Compound & System & Method & Pull-back force on Mo at 178.55 fs [eV/Å] & Pull-back force on Mo at 230.73 fs [eV/Å] \\
\hline
initially bare Mo(100), then modified (added F: 5.1 per nm²) & recoil ejection of Mo from the surface, kick along the outward normal to the Mo atom, which has 9 Mo-Mo and 1 Mo-F bonds to the surface and lies 1.48 Å below the highest atom, 0.79 nm² cell at 0 K, one trajectory after a recoil of 7.082 eV & r²SCAN molecular dynamics & 0.48 & 0.27 \\